Simulation summary

We ran r²SCAN on HfZrPd in P4/nmm and found that its elastic stiffness constant C11 is 222 GPa, its elastic stiffness constant C12 is 88.1 GPa, its elastic stiffness constant C13 is 115 GPa, its elastic stiffness constant C33 is 158 GPa, its elastic stiffness constant C44 is 68.3 GPa and its elastic stiffness constant C66 is 54.1 GPa.
When K2AgLaCl6 in P21/c, no. 14 is calculated with r2SCAN+rVV10, the energy separation ΔE to the next valence band is 0.00 eV.
When Ba3SrCa2Te6 in C2/m, no. 12 is calculated with r2SCAN+rVV10, the elastic stiffness constant C46 is -5.3 GPa.
When Sr2PdSn6 in Amm2, no. 38 is calculated with r²SCAN, the formation energy from the elements is -0.5 eV atom⁻¹.